fcc lanthanum (space group Fm-3m, cubic), (001) biaxial strain, ε = +1%; WC; electronic DOS in a window of about ±0.2 eV centered on the Fermi energy 1.799 states/eV per atom; mean carrier speed at the Fermi energy 4.585 10⁵ m/s
tetragonal niobium trialuminide (space group I4/mmm, tetragonal), in the unit cell of CuAl3; LDA (remark: doubtful); electronic DOS in a window of about ±0.2 eV centered on the Fermi energy 0.132 states/eV per atom